Simulation summary

Boltzmann equation in r²SCAN+rVV10 gives rhombohedral Mg3Cd5Se16 (space group R-3, #148) (temperature: 300) an average lattice thermal conductivity at room temperature from the Boltzmann transport equation with r2SCAN of 1.50 W/mK, a lowest directional κ_L at room temperature (r2SCAN, phonon BTE) of 1.48 W/mK, an anisotropy factor κ_lat(max)/κ_lat(min) at room temperature from the BTE with the r2SCAN meta-GGA of 1.03, an average relative linewidth ⟨Γ/ω⟩ at room temperature from the r2SCAN phonon Boltzmann equation of 2.98 % and a ratio of coherence conductivity κ_c to total lattice thermal conductivity κ_L at room temperature (BTE with the r2SCAN functional) of 16.95 %.
Boltzmann equation in r²SCAN gives AlCr(BO3)2 (space group R-3) (temperature: 300, grain: 20) (remark: without scattering by spins) an average lattice thermal conductivity at room temperature from the Boltzmann transport equation with r2SCAN of 40.71 W/mK, a lowest directional κ_L at room temperature (r2SCAN, phonon BTE) of 36.72 W/mK, an anisotropy factor κ_lat(max)/κ_lat(min) at room temperature from the BTE with the r2SCAN meta-GGA of 1.16 and a r2SCAN orientationally averaged lattice thermal conductivity κ_lat for 20 nm grains at room temperature of 12.4 W/mK.
Boltzmann equation in r²SCAN+rVV10 gives monoclinic Cu2HfTe3 (space group C2/m, #12) (temperature: 300) an average lattice thermal conductivity at room temperature from the Boltzmann transport equation with r2SCAN of 2.80 W/mK, a lowest directional κ_L at room temperature (r2SCAN, phonon BTE) of 1.90 W/mK, an anisotropy factor κ_lat(max)/κ_lat(min) at room temperature from the BTE with the r2SCAN meta-GGA of 2.08, an average relative linewidth ⟨Γ/ω⟩ at room temperature from the r2SCAN phonon Boltzmann equation of 2.09 % and a ratio of coherence conductivity κ_c to total lattice thermal conductivity κ_L at room temperature (BTE with the r2SCAN functional) of 3.38 %.
Boltzmann equation in r²SCAN gives delafossite YCuO2 (space group R-3m, #166) (temperature: 300) an average lattice thermal conductivity at room temperature from the Boltzmann transport equation with r2SCAN of 20.18 W/mK, a lowest directional κ_L at room temperature (r2SCAN, phonon BTE) of 18.50 W/mK, an anisotropy factor κ_lat(max)/κ_lat(min) at room temperature from the BTE with the r2SCAN meta-GGA of 1.27, an average relative linewidth ⟨Γ/ω⟩ at room temperature from the r2SCAN phonon Boltzmann equation of 1.78 % and a ratio of coherence conductivity κ_c to total lattice thermal conductivity κ_L at room temperature (BTE with the r2SCAN functional) of 0.50 %.
Boltzmann equation in r²SCAN gives tetragonal MgCdZnAs2 (space group I41/acd, #142) (temperature: 300) an average lattice thermal conductivity at room temperature from the Boltzmann transport equation with r2SCAN of 0.59 W/mK, a lowest directional κ_L at room temperature (r2SCAN, phonon BTE) of 0.49 W/mK, an anisotropy factor κ_lat(max)/κ_lat(min) at room temperature from the BTE with the r2SCAN meta-GGA of 1.30, a mean relative phonon linewidth at room temperature (r2SCAN) of 5.3 % and an off-diagonal share of κ_lat at room temperature with the r2SCAN meta-GGA of 53 %.
Boltzmann equation in r²SCAN+rVV10 gives orthorhombic CdSbAs (space group I212121, #24) (temperature: 300) an average lattice thermal conductivity at room temperature from the Boltzmann transport equation with r2SCAN of 2.60 W/mK, a lowest directional κ_L at room temperature (r2SCAN, phonon BTE) of 1.89 W/mK, an anisotropy factor κ_lat(max)/κ_lat(min) at room temperature from the BTE with the r2SCAN meta-GGA of 1.83, an average relative linewidth ⟨Γ/ω⟩ at room temperature from the r2SCAN phonon Boltzmann equation of 2.58 % and a ratio of coherence conductivity κ_c to total lattice thermal conductivity κ_L at room temperature (BTE with the r2SCAN functional) of 3.20 %.
Boltzmann equation in r²SCAN predicts that CdSb2 (space group Pna21) (temperature: 300) has an average lattice thermal conductivity at room temperature from the Boltzmann transport equation with r2SCAN of 3.24 W/mK, a lowest directional κ_L at room temperature (r2SCAN, phonon BTE) of 3.00 W/mK, an anisotropy factor κ_lat(max)/κ_lat(min) at room temperature from the BTE with the r2SCAN meta-GGA of 1.18, an average relative linewidth ⟨Γ/ω⟩ at room temperature from the r2SCAN phonon Boltzmann equation of 1.89 % and a ratio of coherence conductivity κ_c to total lattice thermal conductivity κ_L at room temperature (BTE with the r2SCAN functional) of 1.88 %.
Boltzmann equation in r²SCAN gives Al3VO7 (space group R3m) (temperature: 300) an average lattice thermal conductivity at room temperature from the Boltzmann transport equation with r2SCAN of 8.51 W/mK, a smallest principal value of the lattice thermal conductivity tensor at room temperature calculated with the r²SCAN functional of 7.30 W/mK, an anisotropy factor κ_lat(max)/κ_lat(min) at room temperature from the BTE with the r2SCAN meta-GGA of 1.25, an average relative linewidth ⟨Γ/ω⟩ at room temperature from the r2SCAN phonon Boltzmann equation of 2.17 % and a ratio of coherence conductivity κ_c to total lattice thermal conductivity κ_L at room temperature (BTE with the r2SCAN functional) of 6.44 %.
Boltzmann equation in r²SCAN predicts that AlSiCN (space group P3m1) (temperature: 300) has an average lattice thermal conductivity at room temperature from the Boltzmann transport equation with r2SCAN of 300.71 W/mK, a smallest principal value of the lattice thermal conductivity tensor at room temperature calculated with the r²SCAN functional of 234.5 W/mK, an anisotropy factor κ_lat(max)/κ_lat(min) at room temperature from the BTE with the r2SCAN meta-GGA of 1.42, an average relative linewidth ⟨Γ/ω⟩ at room temperature from the r2SCAN phonon Boltzmann equation of 0.20 % and a ratio of coherence conductivity κ_c to total lattice thermal conductivity κ_L at room temperature (BTE with the r2SCAN functional) of 0.00 %.
Boltzmann equation in r²SCAN+rVV10 predicts that trigonal HgSe4 (space group P3121, #152) (temperature: 300) has an average lattice thermal conductivity at room temperature from the Boltzmann transport equation with r2SCAN of 0.67 W/mK, a lowest directional κ_L at room temperature (r2SCAN, phonon BTE) of 0.58 W/mK, an anisotropy factor κ_lat(max)/κ_lat(min) at room temperature from the BTE with the r2SCAN meta-GGA of 1.48, an average relative linewidth ⟨Γ/ω⟩ at room temperature from the r2SCAN phonon Boltzmann equation of 2.88 % and a ratio of coherence conductivity κ_c to total lattice thermal conductivity κ_L at room temperature (BTE with the r2SCAN functional) of 16.78 %.
Boltzmann equation in r²SCAN gives cubic Ba2InTaO6 (space group Fm-3m, #225) (temperature: 300) an average lattice thermal conductivity at room temperature from the Boltzmann transport equation with r2SCAN of 6.91 W/mK, a smallest principal value of the lattice thermal conductivity tensor at room temperature calculated with the r²SCAN functional of 6.90 W/mK, an anisotropy factor κ_lat(max)/κ_lat(min) at room temperature from the BTE with the r2SCAN meta-GGA of 1.00, an average relative linewidth ⟨Γ/ω⟩ at room temperature from the r2SCAN phonon Boltzmann equation of 1.99 % and a ratio of coherence conductivity κ_c to total lattice thermal conductivity κ_L at room temperature (BTE with the r2SCAN functional) of 5.37 %.
Boltzmann equation in r²SCAN+rVV10 gives orthorhombic Sn3SeS2 (space group Pnma, #62) (temperature: 300) an average lattice thermal conductivity at room temperature from the Boltzmann transport equation with r2SCAN of 1.71 W/mK, a lowest directional κ_L at room temperature (r2SCAN, phonon BTE) of 0.91 W/mK, an anisotropy factor κ_lat(max)/κ_lat(min) at room temperature from the BTE with the r2SCAN meta-GGA of 3.41, an average relative linewidth ⟨Γ/ω⟩ at room temperature from the r2SCAN phonon Boltzmann equation of 2.13 % and a ratio of coherence conductivity κ_c to total lattice thermal conductivity κ_L at room temperature (BTE with the r2SCAN functional) of 9.28 %.
Boltzmann equation in r²SCAN gives rhombohedral ZnGaPS (space group R3m, #160) (temperature: 300, grain: 20) an average lattice thermal conductivity at room temperature from the Boltzmann transport equation with r2SCAN of 30.63 W/mK, a lowest directional κ_L at room temperature (r2SCAN, phonon BTE) of 29.70 W/mK, an anisotropy factor κ_lat(max)/κ_lat(min) at room temperature from the BTE with the r2SCAN meta-GGA of 1.09, an average relative linewidth ⟨Γ/ω⟩ at room temperature from the r2SCAN phonon Boltzmann equation of 1.21 %, a ratio of coherence conductivity κ_c to total lattice thermal conductivity κ_L at room temperature (BTE with the r2SCAN functional) of 0.34 % and a r2SCAN orientationally averaged lattice thermal conductivity κ_lat for 20 nm grains at room temperature of 4.43 W/mK.
Boltzmann equation in r²SCAN gives Ra6LuAc(BO3)6 (space group R-3) (temperature: 300) an average lattice thermal conductivity at room temperature from the Boltzmann transport equation with r2SCAN of 0.71 W/mK, a lowest directional κ_L at room temperature (r2SCAN, phonon BTE) of 0.62 W/mK, an anisotropy factor κ_lat(max)/κ_lat(min) at room temperature from the BTE with the r2SCAN meta-GGA of 1.45, an average relative linewidth ⟨Γ/ω⟩ at room temperature from the r2SCAN phonon Boltzmann equation of 7.46 % and a ratio of coherence conductivity κ_c to total lattice thermal conductivity κ_L at room temperature (BTE with the r2SCAN functional) of 45.35 %.
Boltzmann equation in r²SCAN gives tetragonal ZnAl2SiN4 (space group I-4, #82) (temperature: 300, grain: 20) an average lattice thermal conductivity at room temperature from the Boltzmann transport equation with r2SCAN of 70.68 W/mK, a lowest directional κ_L at room temperature (r2SCAN, phonon BTE) of 69.59 W/mK, an anisotropy factor κ_lat(max)/κ_lat(min) at room temperature from the BTE with the r2SCAN meta-GGA of 1.05, an average relative linewidth ⟨Γ/ω⟩ at room temperature from the r2SCAN phonon Boltzmann equation of 0.34 %, a ratio of coherence conductivity κ_c to total lattice thermal conductivity κ_L at room temperature (BTE with the r2SCAN functional) of 0.19 % and a r2SCAN orientationally averaged lattice thermal conductivity κ_lat for 20 nm grains at room temperature of 10.8 W/mK.
Boltzmann equation in r²SCAN predicts that tetragonal BeZnSb4 (space group P41, #76) (temperature: 300) has an average lattice thermal conductivity at room temperature from the Boltzmann transport equation with r2SCAN of 9.29 W/mK, a lowest directional κ_L at room temperature (r2SCAN, phonon BTE) of 8.14 W/mK, an anisotropy factor κ_lat(max)/κ_lat(min) at room temperature from the BTE with the r2SCAN meta-GGA of 1.21, an average relative linewidth ⟨Γ/ω⟩ at room temperature from the r2SCAN phonon Boltzmann equation of 0.53 % and a ratio of coherence conductivity κ_c to total lattice thermal conductivity κ_L at room temperature (BTE with the r2SCAN functional) of 0.63 %.
Boltzmann equation in r²SCAN gives monoclinic Rb4Hg3Zn3Ge2Se12 (space group C2/c, #15) (temperature: 300) an average lattice thermal conductivity at room temperature from the Boltzmann transport equation with r2SCAN of 0.30 W/mK, a lowest directional κ_L at room temperature (r2SCAN, phonon BTE) of 0.25 W/mK, an anisotropy factor κ_lat(max)/κ_lat(min) at room temperature from the BTE with the r2SCAN meta-GGA of 1.42, a mean relative phonon linewidth at room temperature (r2SCAN) of 7.2 % and an off-diagonal share of κ_lat at room temperature with the r2SCAN meta-GGA of 56 %.
Boltzmann equation in r²SCAN predicts that Th3P4-type Th3Sb4 (temperature: 300) has an average lattice thermal conductivity at room temperature from the Boltzmann transport equation with r2SCAN of 2.81 W/mK, a lowest directional κ_L at room temperature (r2SCAN, phonon BTE) of 2.81 W/mK, an anisotropy factor κ_lat(max)/κ_lat(min) at room temperature from the BTE with the r2SCAN meta-GGA of 1.00, an average relative linewidth ⟨Γ/ω⟩ at room temperature from the r2SCAN phonon Boltzmann equation of 0.67 % and a ratio of coherence conductivity κ_c to total lattice thermal conductivity κ_L at room temperature (BTE with the r2SCAN functional) of 6.82 %. In experiments on it, the thermal conductivity is 7.48 W/(m K).
Boltzmann equation in r²SCAN predicts that rhombohedral ZnWN2 (space group R3m, #160) (temperature: 300) (remark: without scattering by electrons) has an average lattice thermal conductivity at room temperature from the Boltzmann transport equation with r2SCAN of 20.83 W/mK, a smallest principal value of the lattice thermal conductivity tensor at room temperature calculated with the r²SCAN functional of 11.66 W/mK and a κ_ph anisotropy (most conductive over least conductive direction) at room temperature in r2SCAN of 2.2.
Boltzmann equation in r²SCAN+rVV10 predicts that MgBe4S5 (space group P21) (temperature: 300) has an average lattice thermal conductivity at room temperature from the Boltzmann transport equation with r2SCAN of 28.90 W/mK, a κ_lat along the lowest-conductivity axis (T = 300 K, r2SCAN+rVV10) of 26.5 W/mK, an anisotropy factor κ_lat(max)/κ_lat(min) at room temperature from the BTE with the r2SCAN meta-GGA of 1.23, an average relative linewidth ⟨Γ/ω⟩ at room temperature from the r2SCAN phonon Boltzmann equation of 0.56 % and a ratio of coherence conductivity κ_c to total lattice thermal conductivity κ_L at room temperature (BTE with the r2SCAN functional) of 1.08 %.
Boltzmann equation in r²SCAN predicts that tetragonal MgAs2 (space group I4122, #98) (temperature: 300) has an average lattice thermal conductivity at room temperature from the Boltzmann transport equation with r2SCAN of 7.34 W/mK, a smallest principal value of the lattice thermal conductivity tensor at room temperature calculated with the r²SCAN functional of 6.31 W/mK, a κ_ph anisotropy (most conductive over least conductive direction) at room temperature in r2SCAN of 1.5, a mean relative phonon linewidth at room temperature (r2SCAN) of 0.8 % and a ratio of coherence conductivity κ_c to total lattice thermal conductivity κ_L at room temperature (BTE with the r2SCAN functional) of 1.00 %.
Boltzmann equation in r²SCAN predicts that TaNb2B3O12 (space group I41/amd) (temperature: 300) has an average lattice thermal conductivity at room temperature from the Boltzmann transport equation with r2SCAN of 32.15 W/mK, a smallest principal value of the lattice thermal conductivity tensor at room temperature calculated with the r²SCAN functional of 30.5 W/mK, an anisotropy factor κ_lat(max)/κ_lat(min) at room temperature from the BTE with the r2SCAN meta-GGA of 1.16 and an average relative linewidth ⟨Γ/ω⟩ at room temperature from the r2SCAN phonon Boltzmann equation of 0.65 %.
Boltzmann equation in r²SCAN gives rhombohedral YAl(BO3)2 (space group R-3, #148) (temperature: 300) an average lattice thermal conductivity at room temperature from the Boltzmann transport equation with r2SCAN of 11.64 W/mK, a lowest directional κ_L at room temperature (r2SCAN, phonon BTE) of 9.89 W/mK, an anisotropy factor κ_lat(max)/κ_lat(min) at room temperature from the BTE with the r2SCAN meta-GGA of 1.27, an average relative linewidth ⟨Γ/ω⟩ at room temperature from the r2SCAN phonon Boltzmann equation of 1.33 % and a ratio of coherence conductivity κ_c to total lattice thermal conductivity κ_L at room temperature (BTE with the r2SCAN functional) of 3.21 %.
Boltzmann equation in r²SCAN+rVV10 predicts that PbSn2TeSe2 (space group Pnma) (temperature: 300) has an average lattice thermal conductivity at room temperature from the Boltzmann transport equation with r2SCAN of 0.79 W/mK, a lowest directional κ_L at room temperature (r2SCAN, phonon BTE) of 0.47 W/mK, an anisotropy factor κ_lat(max)/κ_lat(min) at room temperature from the BTE with the r2SCAN meta-GGA of 2.60, an average relative linewidth ⟨Γ/ω⟩ at room temperature from the r2SCAN phonon Boltzmann equation of 3.36 % and a ratio of coherence conductivity κ_c to total lattice thermal conductivity κ_L at room temperature (BTE with the r2SCAN functional) of 19.37 %.
Boltzmann equation in r²SCAN predicts that wurtzite ZnO (space group P63mc) (temperature: 300) has an average lattice thermal conductivity at room temperature from the Boltzmann transport equation with r2SCAN of 47.95 W/mK, a lowest directional κ_L at room temperature (r2SCAN, phonon BTE) of 45.41 W/mK, an anisotropy factor κ_lat(max)/κ_lat(min) at room temperature from the BTE with the r2SCAN meta-GGA of 1.17, an average relative linewidth ⟨Γ/ω⟩ at room temperature from the r2SCAN phonon Boltzmann equation of 0.78 % and a ratio of coherence conductivity κ_c to total lattice thermal conductivity κ_L at room temperature (BTE with the r2SCAN functional) of 0.20 %. In experiments on ZnO (P63mc), the thermal conductivity is 0.54 W/(cm K) (wurtzite, approximate value).
Boltzmann equation in r²SCAN+rVV10 predicts that Zn4GeTe5 (space group P3m1) (temperature: 300) has an average lattice thermal conductivity at room temperature from the Boltzmann transport equation with r2SCAN of 4.19 W/mK, a κ_lat along the lowest-conductivity axis (T = 300 K, r2SCAN+rVV10) of 2.52 W/mK, a lattice thermal conductivity anisotropy κ_max/κ_min at room temperature (dispersion-corrected r2SCAN) of 2, an average frequency-normalised phonon broadening at room temperature from r2SCAN including dispersion interactions of 1.4 % and a ratio of coherence conductivity κ_c to total lattice thermal conductivity κ_L at room temperature (BTE with the r2SCAN functional) of 2.44 %.
Boltzmann equation in r²SCAN+rVV10 gives cubic TlLaSe2 (space group Fd-3m, #227) (temperature: 300) an average lattice thermal conductivity at room temperature from the Boltzmann transport equation with r2SCAN of 1.16 W/mK, a lowest directional κ_L at room temperature (r2SCAN, phonon BTE) of 1.16 W/mK, an anisotropy factor κ_lat(max)/κ_lat(min) at room temperature from the BTE with the r2SCAN meta-GGA of 1.00, an average relative linewidth ⟨Γ/ω⟩ at room temperature from the r2SCAN phonon Boltzmann equation of 2.86 % and a ratio of coherence conductivity κ_c to total lattice thermal conductivity κ_L at room temperature (BTE with the r2SCAN functional) of 16.09 %.
Boltzmann equation in r²SCAN gives monoclinic Cu2SiTe3 (space group Cc, #9) (temperature: 300) an average lattice thermal conductivity at room temperature from the Boltzmann transport equation with r2SCAN of 6.38 W/mK, a lowest directional κ_L at room temperature (r2SCAN, phonon BTE) of 6.18 W/mK, an anisotropy factor κ_lat(max)/κ_lat(min) at room temperature from the BTE with the r2SCAN meta-GGA of 1.09 and an average relative linewidth ⟨Γ/ω⟩ at room temperature from the r2SCAN phonon Boltzmann equation of 1.31 %.
Boltzmann equation in r²SCAN predicts that CuAu2TaTe4 (space group P-42m) (temperature: 300) has an average lattice thermal conductivity at room temperature from the Boltzmann transport equation with r2SCAN of 2.22 W/mK, a lowest directional κ_L at room temperature (r2SCAN, phonon BTE) of 2.16 W/mK, an anisotropy factor κ_lat(max)/κ_lat(min) at room temperature from the BTE with the r2SCAN meta-GGA of 1.08, an average relative linewidth ⟨Γ/ω⟩ at room temperature from the r2SCAN phonon Boltzmann equation of 2.81 % and a ratio of coherence conductivity κ_c to total lattice thermal conductivity κ_L at room temperature (BTE with the r2SCAN functional) of 1.60 %.
Boltzmann equation in r²SCAN+rVV10 predicts that tetragonal Hg2CdZnS4 (space group I-4, #82) (temperature: 300) has an average lattice thermal conductivity at room temperature from the Boltzmann transport equation with r2SCAN of 0.73 W/mK, a lowest directional κ_L at room temperature (r2SCAN, phonon BTE) of 0.70 W/mK, an anisotropy factor κ_lat(max)/κ_lat(min) at room temperature from the BTE with the r2SCAN meta-GGA of 1.05, an average frequency-normalised phonon broadening at room temperature from r2SCAN including dispersion interactions of 3.9 % and a ratio of coherence conductivity κ_c to total lattice thermal conductivity κ_L at room temperature (BTE with the r2SCAN functional) of 16.10 %.
Boltzmann equation in r²SCAN predicts that rutile-type ZnF2 (temperature: 300) has an average lattice thermal conductivity at room temperature from the Boltzmann transport equation with r2SCAN of 7.76 W/mK, a lowest directional κ_L at room temperature (r2SCAN, phonon BTE) of 6.99 W/mK, an anisotropy factor κ_lat(max)/κ_lat(min) at room temperature from the BTE with the r2SCAN meta-GGA of 1.33, an average relative linewidth ⟨Γ/ω⟩ at room temperature from the r2SCAN phonon Boltzmann equation of 3.24 % and a ratio of coherence conductivity κ_c to total lattice thermal conductivity κ_L at room temperature (BTE with the r2SCAN functional) of 4.94 %.
Boltzmann equation in r²SCAN+rVV10 gives CuAu-ordered CuAlSe2 (space group P-4m2) (temperature: 300, grain: 20) an average lattice thermal conductivity at room temperature from the Boltzmann transport equation with r2SCAN of 8.39 W/mK, a lowest directional κ_L at room temperature (r2SCAN, phonon BTE) of 6.89 W/mK, an anisotropy factor κ_lat(max)/κ_lat(min) at room temperature from the BTE with the r2SCAN meta-GGA of 1.33, an average relative linewidth ⟨Γ/ω⟩ at room temperature from the r2SCAN phonon Boltzmann equation of 1.60 %, a ratio of coherence conductivity κ_c to total lattice thermal conductivity κ_L at room temperature (BTE with the r2SCAN functional) of 1.00 % and a mean phonon thermal conductivity κ_ph at room temperature and 20 nm grain size calculated using r2SCAN with van der Waals corrections of 2.5 W/mK.